Calculated properties

Crystal & Space group & Case & Theory & Remark & Result \\
\hline
GaF₃ (01-12) facet at its site of sixfold coordination & - & reaction Ga* + 3 F* + 2 HCl(g) → Ga vacancy + GaFCl2(g) + 2 HF(g) at a top Ga atom (originally bonded to 6 F), cell area 2.01 nm² & RPBE//r2SCAN+rVV10 & r2SCAN+rVV10 missed its lab check on which materials etch & overall reaction energy per atom removed 1.30 eV \\
HF-promoted Si–O hydrolysis in water of Si(CH₃)₃-OSiH₃ (a cluster model of low-k organosilicate glass) & - & explicit solvation by 3 extra waters, 1 molar etchant, direct channel, not via an adduct & r2SCAN-D4/SMD//B3LYP-D4 & this method missed its lab check & Gibbs energy barrier at 25 °C (largest rise from the reactants or any minimum reached first) 106.7 kJ/mol; log10 of the Eyring rate per bond in s⁻¹ (25 °C, 1 mol/L of etchant) -5.9 \\
gas-phase dissociative electron attachment e⁻ + SiCpCl3 → SiCl3 + Cp⁻ & - & - & ωB97M-V//ωB97X-D3(BJ) & not checked against measurements & thermochemical threshold energy at 0 K 1.46 eV \\
La₂BiN & P4/nmm & cell and coordinates from the r²SCAN meta-GGA & r2SCAN with spin–orbit coupling + Boltzmann transport with a constant mean free path & the same calculation in r2SCAN missed its lab check; without dispersion, so weakly bound layers or chains may lie too far apart; its Fermi surface is small, so slight doping could change this greatly; it has a gap, or nearly one, in some functional, so may be no metal & apparent carrier density from the size of the mean Hall coefficient at 295 K 0.278 ×10²² cm⁻³; Hall mobility at 295 K per nm of mean free path 0.946 cm²/(V s) \\
gas-phase dissociative electron attachment e⁻ + InMeBr → InBr + CH3⁻ & - & - & PBE0-D3(BJ)//ωB97X-D3(BJ) & not checked against measurements & thermochemical threshold energy at 0 K 0.72 eV \\
wurtzite GaN & P63mc & vacancy on Ga's site, charge -3, no free-carrier scattering, 1e20 defects/cm³, averaged over directions & HSE06 (partly with r2SCAN force constants) + T-matrix and Boltzmann transport & the same calculation in r2SCAN missed its lab check on dopants that give free carriers; the defect's scattering is probably a little low; a lower structure may have been missed; this charge state may not be the stable one & reduction of the lattice thermal conductivity at 300 K 61 %; added thermal resistivity at 300 K 6.6 m K/kW \\
isolated Ir adatom on W(110) under 3% biaxial compressive strain & - & - & transition-state theory on r2SCAN+rVV10 & not checked against measurements & rate per path of hopping in the easiest direction (25 °C) 2.8e-05 s⁻¹; rate per path of hopping in the easiest direction (100 °C) 0.062 s⁻¹; rate per path of hopping in the easiest direction (250 °C) 410 s⁻¹; rate per path of hopping in the easiest direction (400 °C) 54000 s⁻¹ \\
reaction TaF₅(PH₃)(g) + e⁻ → TaF₅⁻(g) + PH₃⁺(g) + e⁻ & - & - & ωB97M-V//ωB97X-D3(BJ) & not checked against measurements & thermochemical threshold energy at 0 K 9.20 eV \\
clean (0001) facet of Ru & - & reaction HfCpCl3 → Hf(C5H5)Cl2* + Cl* (HfCpCl3 = trichloro(cyclopentadienyl)hafnium) at a full inhibitor layer of bis(dimethylamino)dimethylsilane (bound by SiMe2(NMe2)2 → SiC6H17N2* + ½ H2; 1.9 per nm²), surface cell area 1.57 nm², p = 10 Pa & transition-state theory on r2SCAN+rVV10 & not checked against measurements; from a constrained structure, not a true saddle; the inhibitors move aside, over an unknown barrier; the top may be a constrained point on the way into the layer; with estimated vibrations & log10 of the prefactor of the reaction from the adsorbed state in s⁻¹ (250 °C) 12.4; log10 of the rate constant of the reaction from the adsorbed state in s⁻¹ (250 °C) 3.0 \\
AlMe3 adsorbed on bare NiSi(010), in the setting Pnma, whose b is the shortest axis & - & coverage 0.89 per nm², intact & RPA@PBEsol//r2SCAN+rVV10 & not checked against measurements; the thin slab distorts; counts from the monomer, though the vapour can be largely dimers; the surface is metastable, as it has a lower form; at best metastable, as a reacted form is lower in r2SCAN+rVV10 & adsorption energy (negative if bound) -0.79 eV \\
an antiparallel bilayer of HfS2 on GaS in AbbA CbA stacking & - & sites lettered from the bottom, anions in capitals, strained to a common lattice & optB86b-vdW & not checked against measurements & valence band maximum relative to the vacuum above -6.289 eV; conduction band minimum relative to the vacuum above -5.337 eV \\
a-InGaZnO₄ (low density, 4.75 g/cc) & - & O atom (bonded to 2 In and 2 Zn; 2.71 Å from the defect) at an O vacancy (charge +2; the missing O was bonded to 1 In and 3 Zn; nearest metals In at 2.0 Å, Zn at 2.0 Å, Zn at 2.3 Å, Zn at 3.1 Å and Zn at 3.2 Å) & HSE06 on r2SCAN geometries & such values missed their lab check; a learned potential made the glass & quadrupole coupling C_Q of ¹⁷O -3.05 MHz \\
bare TiN(100) slab & - & reaction [C4H9S]* + Mo(NMe2)4 → NMe2* + [C4H9S]Mo(NMe2)3 (Mo(NMe2)4 = tetrakis(dimethylamido)molybdenum) at a full inhibitor layer of butanethiol (bound by BuSH → C4H9S* + ½ H2; 5.6 per nm²), supercell area of 1.78 nm² & optB88-vdW//r2SCAN+rVV10 & not checked against measurements; from a constrained structure, not a true saddle; its electronic state is in doubt; the reference layer relaxed to a lower form & transition-state energy (relative to the separated reactants) 6.69 eV; activation barrier (from the adsorbed state) 7.50 eV \\
diamond cubic elemental silicon & - & Zn_Si–Fᵢ pair, charge -1, C1 symmetry, local vibrational mode: the only one, mainly a stretch of Si-F & r2SCAN & - & share of the mode's kinetic energy (on the defect's F) 0.65; share of the mode's kinetic energy (on a Si 1.63 Å from the defect's F) 0.34; angle of the motion from a ⟨111⟩ direction (for the defect's F) 6 degrees \\
product complex of the gas-phase reaction SiCl3(CH2CH2CH3) + Si(NH2)4 → Si(NH2)3(NHSiCl2(CH2CH2CH3)) + HCl & - & singlet; second reactant: a molecular model of an amino group; surface modeled: silicon nitride & PW6B95-D3(BJ)//ωB97X-D3(BJ) & not checked against measurements & enthalpy at 298 K relative to the separated reactants -25.3 kJ/mol \\
uncovered (110) face of molybdenum & - & surface Mo atom (bonded to 10 Mo, and to N of the adsorbate; 0.1 Å above the adsorbate-free surface's top heavy atom) beside intact adsorbed NF3, adsorbed at a surface density of 0.89 × 10¹⁴ per cm² & PBEsol ΔSCF on r2SCAN+rVV10 geometries & its lab check passed, but had no case like this; at best metastable, as a reacted form is lower & core-level Mo 3d5/2 binding energy (from the Fermi level, calibrated to one measured line) 227.69 eV; core-level Mo 3d5/2 binding-energy shift (relative to the substrate's own line) -0.21 eV \\
an O vacancy in a stack of amorphous Al2O3 between Pt(111) electrodes & - & 7.5 Å from the electrode's outer plane at interface 1, in the amorphous Al2O3, at a site bonded to 3 Al, 9.9×10¹³ per cm² & HSE06 & one site in one model; includes another atom's leaving its site; includes a wider rearrangement of the stack; a lone defect's would differ; run without spin; not checked against measurements & formation energy at the electrode's Fermi level (against O2 molecules) 2.95 eV; scavenging energy to move this site's O into the electrode (negative if favourable) (between the electrode's inner atoms) 3.79 eV; energy to move this site's O to the nearer interface (negative if favourable) 2.14 eV \\
organosilicate glass (SiCOH) with 25% of its bridges as Si-CH₂-Si (Si₃₂C₁₆O₄₈H₃₂ model) & - & one HCl molecule, at one supercell's bottleneck, with a closest H–O contact of 1.93 Å and its centre 1.45 Å from the nearest atom of the empty host & r2SCAN on r2SCAN+rVV10 geometries & not checked against measurements; the glass is a bond-switching model; what the saddle joins is unconfirmed; a lower path may be missing; the top is approximate, as no saddle converged & barrier to permeation (highest point of the easiest path through the glass, relative to the free gas) 0.73 eV; barrier to diffusion (highest point of the easiest path through the glass, relative to the lowest site) 1.05 eV \\
single W atom on free-standing ML 1T-HfSe₂ with a top-bottom Se vacancy pair at the shortest possible separation & - & adsorbed state, relaxed & r2SCAN+rVV10 & this method missed its lab check & distance from the sheet's mid-plane 1.73 Å \\
Zn-Ti co-doped wurtzite GaN with 8.33% Zn and 8.33% Ti on the cation sites & - & (0001) film, εxx = εyy = +2%, single SQS cell (Ga₄₀Zn₄Ti₄N₄₈) & r2SCAN+rVV10 & - & volume per cation site 23.52 Å³; c/a ratio 1.568; mean internal parameter u 0.3837; mean in-plane stress (positive if tensile) 7.7 GPa \\
the reactant complex of the gas-phase abstraction Ru(PhEt)(chd) + OH → Ru(cyclo[CH2CHCHCHCHCH])(PhEt) + H2O & - & doublet; PhEt: ethylbenzene, chd: 1,3-cyclohexadiene & r2SCAN-D4//ωB97X-D3(BJ) & not checked against measurements & enthalpy at 298 K relative to the separated reactants -157.0 kJ/mol \\
cleavage of the Si–N bond of the silicon nitride cluster model Si(NHSiH₃)₂(OH)-NHSiH₃ by H₂SO₄ in aqueous solution & - & 3 extra explicit H2O, [preassociated etchant] = 1 M, associative alternative to the lowest-energy path found & ωB97M-V/SMD//B3LYP-D4 & this method missed its lab check; ωB97M-V's Si-N barriers are far below those from measured etch rates & Gibbs energy barrier at 25 °C (largest rise from the reactants or any minimum reached first) 23.0 kJ/mol \\
a-In–Ga–Zn–O with cation ratio In:Ga:Zn = 1:2:1 & - & Ga atom (neighbours O at 1.80, 1.90, 1.92, 2.02 and 2.20 Å; H at 2.19 Å; nearest metal In at 2.99 Å; 2.19 Å from the defect) at interstitial H (charge 0; as H on metal; nearest metals Zn at 1.8 Å, Ga at 2.2 Å, In at 3.2 Å, In at 3.3 Å and Ga at 3.3 Å) & r2SCAN & a learned potential made the glass; the structure isn't a minimum in HSE06; this method's Ga and In couplings were 30 to 70% too small in two measured radicals; the isotropic part lacks core polarization; this form is never the stable one in HSE06 & isotropic ⁶⁹Ga hyperfine coupling -107 MHz; principal ⁶⁹Ga hyperfine value (smallest in size) -98.0 MHz; principal ⁶⁹Ga hyperfine value (middle in size) -109 MHz; principal ⁶⁹Ga hyperfine value (largest in size) -113 MHz \\
the gas-phase dissociation SiMe2(OtBu)⁻ → SiMe2⁻ + OtBu & - & - & ωB97M-V//ωB97X-D3(BJ) & not checked against measurements & dissociation energy at 0 K 4.39 eV \\
a-In–Ga–Zn–O with cation ratio In:Ga:Zn = 2:1:3 & - & In atom (bonded to 6 O; 3.63 Å from the defect) at an O vacancy holding two H (charge +2; as one H on metal and a hydroxyl; the missing O was bonded to 1 In and 2 Zn; nearest metals Zn at 1.9 Å, In at 2.2 Å, Zn at 2.4 Å, In at 3.1 Å and Zn at 3.6 Å) & LAK on r2SCAN geometries & such values missed their lab check, which had only other elements; a learned potential made the glass & quadrupole coupling C_Q of ¹¹⁵In -163 MHz \\
aqueous dissociation ([Pb(NH₃)(H₂O)₅]^2+ = [Pb(NH₃)(OH)(H₂O)₂]^+ + 2 H₂O + H^+) & - & - & ωB97M-V/C-PCM//B3LYP-D4 with no outer waters and a literature proton hydration energy & the same calculation in ωB97M-V/SMD missed its lab check & pKa at 25 °C 3.5 \\
the gas-phase dissociative ionization e⁻ + TeOBr2 → TeOBr + Br⁺ + 2 e⁻ & - & - & ωB97M-V//ωB97X-D3(BJ) & not checked against measurements & thermochemical threshold energy at 0 K 13.65 eV \\
amorphous Si3N4 with 4.3 NH2 and 4.3 NH per nm² & - & dicarbonyl(cyclopentadienyl)(ethyl)ruthenium adsorbed on a full inhibitor layer of acetic acid (bound by AcOH + NH2* → C2H3O2* + NH3; 4.3 per nm²), less one molecule per cell,, 1.16 nm² cell & HSE06-D3(BJ)//r2SCAN+rVV10 & not checked against measurements; one patch of a glass that a learned potential made; the slab has a lower form & molecular adsorption energy (negative if bound) -0.86 eV \\
indium gallium oxide (amorphous, 1 In per 5 Ga) & - & O atom (neighbours Ga at 1.86 Å (which has 5 O), Ga at 1.91 Å (3 O), Ga at 1.95 Å (5 O); 2.29 Å from the defect) at an O vacancy holding one H (charge -1; as H on metal; the missing O was bonded to 3 Ga; nearest metals Ga at 1.9 Å, Ga at 2.0 Å, Ga at 2.6 Å, Ga at 3.2 Å and Ga at 3.4 Å) & r2SCAN & not checked against measurements; a learned potential made the glass; metals trap two of the electrons, and in HSE06 such forms are almost never as stable as charge +1; without the cell's charged background, about 0.2 eV higher per unit of positive charge; with the core hole its sign may differ & initial-state O 1s binding-energy shift (relative to its element's mean in the defect-free film) -0.63 eV; initial-state O 1s binding-energy shift (relative to the same atom without the defect) -0.71 eV \\
diamond-cubic germanium & - & B_Ge–Va_Ge pair, at the measured lattice, charge 0, spin 1/2, about Cs symmetry, nucleus: Ge with 4 Ge at 2.44 to 2.47 Å, 4.11 Å from the atom with the most spin, mean of 2 alike & HSE06 & sensitive to the k-mesh; rough, as it's sensitive to the k-mesh; the isotropic part lacks core polarization & principal ⁷³Ge hyperfine value (smallest in size) -12.8 MHz; principal ⁷³Ge hyperfine value (middle in size) -13.2 MHz; principal ⁷³Ge hyperfine value (largest in size) -19.2 MHz \\
H-loss channel forming NCCC⁻ in DEA to gaseous HC₃N & - & parent molecule: cyanoacetylene & CCSD(T)//ωB97X-D3(BJ) & not checked against measurements & thermochemical threshold energy at 0 K 1.46 eV \\
an isolated pair of neutral Mg and Cu atoms & - & lowest electronic state found, relative to the separate atoms & scalar-relativistic PBE0 & not checked against measurements & interaction energy (1 Å apart) 53.72 eV; interaction energy (1.1 Å apart) 33.59 eV; interaction energy (1.2 Å apart) 21.50 eV; interaction energy (1.3 Å apart) 14.03 eV; interaction energy (1.4 Å apart) 9.218 eV; interaction energy (1.5 Å apart) 6.004 eV \\